Simulation summary

HSE06 (relaxed in HSE06) gives interstitial hydrogen in amorphous Ga2O3 (model 3 (180 atoms/cell)) (remark: a learned potential made the glass; not checked against measurements; the RPA puts such levels lower in energy) an E_CBM − ε(+1/-1) for the lowest-energy site at each q (hydride only at q = -1) of -0.25 eV and a (+1/-1) charge transition level below the conduction band minimum, between the most stable site of each charge state of -0.12 eV.
HSE06 (relaxed in HSE06) gives the N_O defect in a-In-Ga-Zn-O with a cation ratio of In:Ga:Zn = 3:2:1 (site mean) (remark: a learned potential made the glass; not checked against measurements, and a related check on crystals missed) a donor ionization energy (+1/0) of 0.84 eV, a (0/-1) acceptor level below the conduction band of 0.92 eV, a (+1/-1) transition level above the valence band of 1.59 eV, a (+1/0) donor level above the valence band of 1.64 eV and an acceptor ionization energy (0/-1) of 1.59 eV.
DD-PBE0 gives N on O's site in amorphous InGaZnO4 (at an O site originally bonded to Ga at 1.84 Å, Ga at 1.88 Å, Zn at 2.03 Å) (remark: a learned potential made the glass; not checked against measurements, and a related check on crystals missed; a single hole may be bound too weakly; one site in one model) a donor ionization energy (+1/0) of 1.29 eV, a (0/-1) acceptor level below the conduction band of 1.31 eV, a (+1/0) donor level above the valence band of 2.22 eV and an acceptor ionization energy (0/-1) of 2.20 eV.
r2SCAN gives F on O's site in amorphous Ga-Zn oxide (Ga:Zn = 2:1) (at an O site originally bonded to Ga at 1.80 Å, Ga at 1.84 Å, Zn at 2.13 Å) (remark: a learned potential made the glass; not checked against measurements; one site in one model; the ion has left its site, so it's more like an interstitial near a neutral vacancy) a (+1/-1) transition level below the conduction band of -0.39 eV.